Crystal & Symmetry & System & Theory & Remark & Result \\
\hline
Ti2CoAl & #139 & - & PBEsol & - & magnetic moment 0.1 μB per atom \\
La3CuHfSe7 & #173 & - & PBEsol & doubtful: it relaxed to a cell whose proportions differ from the given one's by over 8% & computed band gap 1.5 eV \\
PbSnZn2Te4 & #12 & in the CdSnZn2Te4 lattice & PBEsol & - & density of states within about 0.2 eV of the Fermi level 0.296 states/eV per atom \\
LiBi2NbO6 & #146 & R3-ordered, unlike-pair fraction 40% & PBEsol & doubtful: a label or description may not fit the structure that was computed & onset of strong absorption (10 per μm) 2.828 eV; reflectance at 589 nm 23.30 %; refractive index at 589 nm 2.866; extinction coefficient at 589 nm 0.000; refractive index at 193 nm 1.917; extinction coefficient at 193 nm 1.785 \\
MnFe3Te4 & #111 & - & SevenNet-0 (machine-learned potential) & - & shear modulus (Hill average) 5.45 GPa; Young's modulus (Hill average) 14.38 GPa; Poisson's ratio (Hill average) 0.319; longitudinal speed of sound in a polycrystal 1.907 km/s; transverse speed of sound in a polycrystal 0.983 km/s; elastic Debye temperature 109.3 K \\
Pb3CdSe4 & #38 & - & GW (G0W0@HSE06) & - & onset of strong absorption (10 per μm) 1.991 eV; reflectance at 589 nm 44.65 %; refractive index at 589 nm 4.913; refractive index at 193 nm 1.109; extinction coefficient at 193 nm 1.917 \\
Cs3K2AgSb2 & #166 & - & r2SCAN & - & computed smallest direct gap 1.812 eV \\
Zn4SiGeO8 & #12 & - & SevenNet-l3i5+D3(BJ) (machine-learned potential) & - & bulk modulus 177 GPa \\
Al3NO7 & R3m & - & r2SCAN & doubtful & hole mass (harmonic mean over directions) 3.427 m_e \\
Ga2Al2B3As7 & #160 & -1.5% isotropic strain within the (0001) plane & HSE06 & - & computed band gap 1.0 eV \\
NiSeO3 & #62 & -3% isotropic strain within the (001) plane & r2SCAN & not the ground state; doubtful & hole mass (harmonic mean over directions) 1.719 m_e \\
FeRuPt4Ni4 & #99 & biaxially strained by +1.5% in the (110) plane, cell otherwise fixed & HSE06 & - & magnetic moment 1.1 μB per atom \\
InGa2AlAs4 & #6 & - & r2SCAN & - & computed band gap 0.6 eV \\
Ba4Hf3S10 & #139 & [100]–[001] shear strain: +1.2% & N12 & - & computed band gap 0.8 eV \\
SeO2 & P212121 & at 1 GPa & r2SCAN+D3(BJ) & doubtful & electron effective mass 0.82 electron masses \\
Mn5Al & #65 & - & LDA & - & magnetic moment 0.5 μB per atom \\